Compound; Space group; Functional; Remark; Energy of mixing from Na3InCl6 and Na3InI6 in the R-3 structure [meV/atom]
Na3InI3Cl3; P1; HSE06; doubtful: it includes the strain energy of another functional's geometry; 16.39